First-principles data

r²SCAN-D4//PBE0-D3(BJ) gives the gas-phase reaction LaCp2(iPr) → LaCp2 + iPr (remark: not checked against measurements) a bond dissociation enthalpy, ΔH_298 of 214.6 kJ/mol.

ωB97M(2)//PBE0-D3(BJ) predicts that the gas-phase reaction SiH3(dmp) → SiH3 + dmp (dmp: 3-dimethylaminopropyl) (remark: not checked against measurements) has a bond dissociation enthalpy, ΔH_298 of 368.0 kJ/mol.

ωB97M(2)//PBE0-D3(BJ) predicts that the gas-phase reaction Zr(iBu)(OMe)3 → Zr(OMe)3 + iBu (remark: not checked against measurements) has a bond dissociation enthalpy, ΔH_298 of 282.5 kJ/mol.

r²SCAN-D4//PBE0-D3(BJ) gives the gas-phase reaction WMeCl5 → WCl5 + Me (remark: spin-orbit coupling is treated only roughly) a bond dissociation enthalpy, ΔH_298 of 98.3 kJ/mol.

ωB97M-V//PBE0-D3(BJ) gives the gas-phase reaction Ta(NtBu)I3 → Ta(NtBu)I2 + I a bond dissociation enthalpy, ΔH_298 of 314.9 kJ/mol, a reaction Gibbs free energy at 298 K and 1 bar of 267 kJ/mol, a reaction Gibbs free energy at 500 K and 1 bar of 233 kJ/mol and a reaction Gibbs free energy at 700 K and 1 bar of 199 kJ/mol.

ωB97M-V//PBE0-D3(BJ) gives the gas-phase reaction Pt(CO)3 → Pt(CO)2 + CO (remark: not checked against measurements) a bond dissociation enthalpy, ΔH_298 of 81.9 kJ/mol, a reaction Gibbs free energy at 298 K and 1 bar of 38 kJ/mol, a reaction Gibbs free energy at 500 K and 1 bar of 8 kJ/mol and a reaction Gibbs free energy at 700 K and 1 bar of -23 kJ/mol.

ωB97M(2)//PBE0-D3(BJ) predicts that the gas-phase reaction TiBr(NMe2)3 → Ti(NMe2)3 + Br has a bond dissociation enthalpy, ΔH_298 of 429.9 kJ/mol.

ωB97M-V//PBE0-D3(BJ) predicts that the gas-phase reaction Hf(NMe2)2 → Hf(NMe2) + NMe2 (remark: not checked against measurements) has a bond dissociation enthalpy, ΔH_298 of 382.4 kJ/mol, a reaction Gibbs free energy at 298 K and 1 bar of 327 kJ/mol, a reaction Gibbs free energy at 500 K and 1 bar of 288 kJ/mol and a reaction Gibbs free energy at 700 K and 1 bar of 250 kJ/mol.

CCSD(T)//PBE0-D3(BJ) predicts that the gas-phase reaction SiCl(NMe2)3 → SiCl(NMe2)2 + NMe2 (remark: not checked against measurements) has a bond dissociation enthalpy, ΔH_298 of 414.1 kJ/mol.

CCSD(T)//PBE0-D3(BJ) predicts that the gas-phase reaction Rh(thd)(CO)2 → Rh(thd)(CO) + CO (thd: 2,2,6,6-tetramethyl-3,5-heptanedionato) (remark: not checked against measurements) has a bond dissociation enthalpy, ΔH_298 of 218.7 kJ/mol.

r²SCAN-D4//PBE0-D3(BJ) predicts that the gas-phase reaction W(OH)6 → W(OH)5 + OH (remark: not checked against measurements) has a bond dissociation enthalpy, ΔH_298 of 342.6 kJ/mol.

ωB97M-V//PBE0-D3(BJ) gives the gas-phase reaction TaI3 → TaI2 + I (remark: a ground state's spin is unsure) a bond dissociation enthalpy, ΔH_298 of 308.4 kJ/mol, a reaction Gibbs free energy at 298 K and 1 bar of 276 kJ/mol, a reaction Gibbs free energy at 500 K and 1 bar of 253 kJ/mol and a reaction Gibbs free energy at 700 K and 1 bar of 230 kJ/mol.

PBE0-D3(BJ) predicts that the gas-phase reaction In(NMe2)(OH)2 → In(NMe2)(OH) + OH (remark: not checked against measurements) has a bond dissociation enthalpy, ΔH_298 of 330.7 kJ/mol and a reaction entropy at 298 K and 1 bar of 156 J/(mol K).

ωB97M(2)//PBE0-D3(BJ) predicts that the gas-phase reaction In(OMe)3 → In(OMe)2 + OMe (remark: not checked against measurements) has a bond dissociation enthalpy, ΔH_298 of 282.4 kJ/mol.

r²SCAN-D4//PBE0-D3(BJ) gives the gas-phase reaction ZnMe(nPr) → ZnMe + nPr (remark: the same calculation in ωB97M-V missed its lab check) a bond dissociation enthalpy, ΔH_298 of 262.8 kJ/mol.

CCSD(T)//PBE0-D3(BJ) gives the gas-phase reaction MoCl3(OiPr)2 → MoCl3(OiPr) + OiPr (remark: not checked against measurements) a bond dissociation enthalpy, ΔH_298 of 283.8 kJ/mol.

PBE0-D3(BJ) gives the gas-phase reaction WF3Cl3 → WF2Cl3 + F a bond dissociation enthalpy, ΔH_298 of 388.3 kJ/mol and a reaction entropy at 298 K and 1 bar of 147 J/(mol K).

ωB97M-V//PBE0-D3(BJ) predicts that the gas-phase reaction TaF4(NEtMe) → TaF4 + NEtMe (remark: not checked against measurements) has a bond dissociation enthalpy, ΔH_298 of 351.6 kJ/mol, a reaction Gibbs free energy at 298 K and 1 bar of 296 kJ/mol, a reaction Gibbs free energy at 500 K and 1 bar of 257 kJ/mol and a reaction Gibbs free energy at 700 K and 1 bar of 219 kJ/mol.

r²SCAN-D4//PBE0-D3(BJ) predicts that the gas-phase reaction ZrCl3(SMe) → ZrCl3 + SMe (remark: not checked against measurements) has a bond dissociation enthalpy, ΔH_298 of 343.7 kJ/mol.

ωB97M-V//PBE0-D3(BJ) gives the gas-phase reaction SiCl3(dmae) → SiCl3 + dmae (dmae: 2-dimethylaminoethoxo) (remark: not checked against measurements) a bond dissociation enthalpy, ΔH_298 of 497.6 kJ/mol, a reaction Gibbs free energy at 298 K and 1 bar of 437 kJ/mol, a reaction Gibbs free energy at 500 K and 1 bar of 394 kJ/mol and a reaction Gibbs free energy at 700 K and 1 bar of 351 kJ/mol.

ωB97M-V//PBE0-D3(BJ) gives the gas-phase reaction GeMe3I → GeMe3 + I a bond dissociation enthalpy, ΔH_298 of 296.1 kJ/mol, a reaction Gibbs free energy at 298 K and 1 bar of 256 kJ/mol, a reaction Gibbs free energy at 500 K and 1 bar of 228 kJ/mol and a reaction Gibbs free energy at 700 K and 1 bar of 201 kJ/mol.

PBE0-D3(BJ) gives the gas-phase reaction Mo(NtBu)2I2 → Mo(NtBu)2I + I a bond dissociation enthalpy, ΔH_298 of 289.0 kJ/mol and a reaction entropy at 298 K and 1 bar of 150 J/(mol K).

ωB97M-V//PBE0-D3(BJ) gives the gas-phase reaction Ti(OMe)4(py) → Ti(OMe)4 + pyridine (py: pyridine) (remark: not checked against measurements) a bond dissociation enthalpy, ΔH_298 of 52.3 kJ/mol, a reaction Gibbs free energy at 298 K and 1 bar of 0.0 kJ/mol, a reaction Gibbs free energy at 500 K and 1 bar of -35 kJ/mol and a reaction Gibbs free energy at 700 K and 1 bar of -69 kJ/mol.

r²SCAN-D4//PBE0-D3(BJ) gives the gas-phase reaction InHEt2 → InEt2 + H (remark: not checked against measurements) a bond dissociation enthalpy, ΔH_298 of 280.9 kJ/mol.